Calculated properties

dissociative electron attachment to gas-phase TaOI2 yielding I⁻ and TaOI was studied in PBE0-D3(BJ)//ωB97X-D3(BJ) (remark: not checked against measurements; a ground state's spin is unsure), where its thermodynamic threshold (T = 0 K) equals 0.80 eV. Within DFT (r2SCAN), an O atom (bonded to 1 In and 3 Zn; to 4 Zn without the defect; 3.23 Å from the defect) at an O vacancy holding two H (charge +2; as one H on metal and a hydroxyl; the missing O was bonded to 1 In and 3 Zn; nearest metals Zn at 1.9 Å, Zn at 1.9 Å, In at 2.4 Å, Zn at 2.5 Å and Zn at 3.0 Å) in amorphous In-Zn oxide (In:Zn = 1:3) (remark: not checked against measurements; a learned potential made the glass; without the cell's charged background, about 0.2 eV higher per unit of positive charge; with the core hole its sign may differ) is found to have an O 1s binding energy shift without final-state effects, relative to the O average in the defect-free film of 0.23 eV and an initial-state O 1s core-level shift (CLS) from the same atom's binding energy in the pristine structure of 0.28 eV. An H atom (of a hydroxyl; nearest O at 0.986 and 1.78 Å; its O has Zn at 2.04 Å (which has 4 O), In at 2.29 Å (6 O), In at 2.45 Å (6 O)) at interstitial H (charge -1; as a hydroxyl; nearest metals Zn at 2.4 Å, Ga at 2.7 Å, In at 2.8 Å, In at 2.9 Å and Zn at 3.3 Å) in am-InGaZnO4 was studied in LAK on r2SCAN geometries (remark: such values missed their lab check, which had only other elements; a learned potential made the glass; metals trap two of the electrons, and in HSE06 such forms are almost never as stable as charge +1; includes a lasting rearrangement of the glass), where its C_Q(²H) equals 0.229 MHz and its ηQ equals 0.04. A surface O atom (bonded to 2 Al, and to Zr of the adsorbate; accepting an H bond from O; level with the adsorbate-free surface's top heavy atom) beside the adsorbed product of the step O-H* + ZrCp(NMe2)3 → O-Zr(C5H5)(NMe2)2* + HNMe2 on hydroxylated α-Al2O3(0001), with 15.3 bridging OH per nm² (coverage 0.73 per nm²) was studied in PBEsol ΔSCF on r2SCAN+rVV10 geometries (remark: its lab check passed, but had no case like this; the product may have lower forms), where its binding energy Eb of the oxygen 1s level with respect to the vacuum level of the surface without adsorbates (calibrated to one measured line) equals 533.50 eV and its O 1s chemical shift referenced to the substrate's own O 1s line equals -0.84 eV. Within ωB97X-D3(BJ), gaseous CBr2I⁻ (singlet, anion of: dibromoiodomethyl radical) is found to have a centre-to-ligand C–Br distance of 2.017 angstrom, a distance between C and I of 2.226 angstrom, a Br–C–Br angle of 104 degrees and a bromine–carbon–iodine angle of 104 degrees. Within DFT-PBEsol, a lone Rh adatom on an Mn-doped Rh(111) surface (1/4 of top-layer sites substituted) (remark: the added element's arrangement is assumed) is found to have a minimum adatom–Rh distance at the TS of the lowest-barrier hop of 2.39 angstrom, a zTS − z_top(clean) for the lowest-barrier hop of 1.85 angstrom, a Bader charge in the transition state (TS) of the easiest hop of -0.10 e and a magnitude of the adatom's Hirshfeld magnetic moment (spin only) at the easiest hop's transition state of 0.35 μ_B. Copper diffusing by the vacancy mechanism in MoP [#187] (substitutional on the P site, paired with V_P) was studied in PBEsol on r2SCAN geometries (remark: the same calculation in r2SCAN missed its lab check), where its diffusion activation energy at constant vacancy concentration equals 1.93 eV. the gas-phase dissociation TiCp(OH)3⁻ → TiCp(OH)2⁻ + OH was studied in ωB97M-V//ωB97X-D3(BJ) (remark: not checked against measurements; a ground state's spin is unsure), where its dissociation energy (T = 0 K) equals 4.55 eV.